First-principles data

We ran DFT (r2SCAN) on Zr4SnB2N2 (space group R3m) and found that its magnetic moment is 0.00 μB/atom. We ran r²SCAN+rVV10 on the (210) surface of CsRbCd$_2$BrCl$_5$ (space group Pmc2$_1$, no. 26) and found that its surface energy is 0.34 J/m2. When InHf$_3$S$_6$ (space group P$\bar{3}$1m, no. 162) is calculated with DFT (r2SCAN), the formation energy is -1.59 eV/atom. We ran DFT (r2SCAN) on Lu6Os6Ga17 (space group Fm-3m) and found that its density is 11.10 g/cm³, its cohesive energy is 4.72 eV/atom and its states at Fermi level is 0.452 per eV per atom. We ran DFT (PBEsol) on CsRbPdGe$_2$ (space group P$\bar{1}$, no. 2) and found that its bulk modulus is 17 GPa. We ran DFT (r2SCAN) on Pt$_2$Ti$_{13}$N$_{12}$ (space group P$\bar{3}$m1, no. 164) and found that its density is 7.13 g/cm³, its energy above competing phases is 30 meV/atom, its cohesive energy is 6.61 eV/atom and its states at Fermi level is 0.45 per eV per atom. When BiSeS (space group Cmc2$_1$, no. 36) is calculated with vdW-DF-cx, the formation energy is -0.32 eV/atom. We ran r²SCAN+rVV10 on CuPSe2 (space group Pbcn) and found that its volume is 21.5 Å³/atom. We ran r²SCAN+rVV10 on MgRu$_3$Os$_3$Al$_2$Si$_7$ (space group P$\bar{1}$, no. 2) and found that its density is 8.50 g/cm³, its energy above competing phases is 2 meV/atom and its cohesive energy is 6.13 eV/atom. We ran DFT (r2SCAN) on Fe2TiSi (space group F-43m) and found that its magnetic moment is 1.13 μB/atom. We ran DFT (r2SCAN) on the (102) surface of PrPt (space group Pnma, no. 62) and found that its work function is 2.98 eV. When the (130) surface of ZrCu (space group Cmcm) is calculated with DFT (r2SCAN), the work function is 3.91 eV. When MnAl$_3$Cr$_4$O$_{12}$ (space group P$\bar{1}$, no. 2) is calculated with r²SCAN+U, the bulk modulus is 236 GPa. When B$_2$Se$_3$ (diboron triselenide) (space group R32, no. 155) is calculated with DFT (r2SCAN), the magnetic moment is 0.00 μB/atom. We ran DFT (r2SCAN) on the (001) surface of SmRu2Si2 (space group I4/mmm) and found that its surface energy is 1.56 J/m2. When Na4GaVN4 (space group P21/c) is calculated with DFT (r2SCAN), the density is 3.06 g/cm³ and the cohesive energy is 3.63 eV/atom.